Crystal & Space group & Method & Shear modulus [GPa] & Young's modulus [GPa] & experiment \\
\hline
AgCu4Nd & F-43m & DFT-r2SCAN & 37 & 100 & - \\
Nb12PbSe16 & P-1 & r²SCAN+rVV10 & 56 & 138 & - \\
La2SiO5 & P21/c & r²SCAN+rVV10 & 47 & 123 & - \\
AlCuEr2 & P4/mmm & r²SCAN+rVV10 & 44 & 110 & - \\
Pd2SbSr2 & C2/c & DFT-r2SCAN & 25 & 67 & - \\
Sr6Ru3O14 & P3 & r²SCAN+rVV10 & 20 & 55 & - \\
Ti2W & P-3m1 & DFT-PBEsol & 48 & 132 & - \\
NiScSi3 & Cmmm & DFT-r2SCAN & 88 & 217 & - \\
Ca3Pd2Zn3 & Cmcm & DFT-r2SCAN & 20 & 53 & - \\
AuBe & P213 & DFT-r2SCAN & 47 & 129 & - \\
Au3Bi2In & Cmcm & r²SCAN+rVV10 & 20 & 56 & - \\
B9MgN & R-3m & DFT-r2SCAN & 179 & 421 & - \\
Mn7Sb10O18Cl8 & P-1 & r²SCAN+U+rVV10 & 14 & 37 & - \\
Ac3P2S & Immm & DFT-r2SCAN & 43 & 107 & - \\
As2Ga2Sr & R-3m & r²SCAN+rVV10 & 42 & 103 & - \\
Ga4O8Sn & C2/m & DFT-r2SCAN & 73 & 190 & - \\
GdGe2LiZn2 & P-3m1 & DFT-r2SCAN & 51 & 124 & - \\
Mg2Si & Fm-3m & r²SCAN+rVV10 & 52 & 120 & shear modulus 47.6 GPa (Voigt average from measured stiffnesses), Young's modulus 120 GPa (antifluorite) \\
C2Sc4Se & Cmcm & DFT-r2SCAN & 78 & 192 & - \\
CoSSb & P213 & DFT-r2SCAN & 93 & 221 & - \\
tetragonal C2Ce & - & DFT-r2SCAN & 41 & 105 & - \\
Ge2N3Na & Cmc21 & DFT-r2SCAN & 84 & 213 & - \\
Pt3Sc2Ti & Immm & r²SCAN+rVV10 & 56 & 149 & - \\
Ca2S4Sn & Cmmm & DFT-r2SCAN & 30 & 74 & - \\